Calculated properties

compound; case; functional; remark; polymorph energy of the bulk from which the slab was cut, measured from the monoclinic (P21/c) bulk [meV per cation]
slab model of the orthorhombic Pbcn ZrO2 (010) surface (free-standing, 6 cation layers); 1 adsorbed H2O per face per 26 Å² surface unit cell, indices based on a 5.0 × 5.6 × 5.2 Å unit cell; r2SCAN+rVV10; not checked against measurements; 142.5